Simulation summary

Task: estimate the MS-B86bl result for a (001) slab of Ti2ZnN (Cmcm) (4.1 Å slab).
Answer: vacuum work function 3.50 eV

Task: estimate the HSE06 hybrid DFT result for a (100) slab of Ir3Cu4Al3 (P2/m) (5.6 Å slab).
Answer: vacuum work function 4.56 eV

Task: estimate the DFT (PBEsol) result for the (100) surface of YTaGe (P4/nmm) (8.0 Å film).
Answer: vacuum work function 3.75 eV

Q: What does HISS give for a (11-20) slab of PtAg3 (R-3m) (8.4 Å slab)?
A: The vacuum work function is 4.11 eV.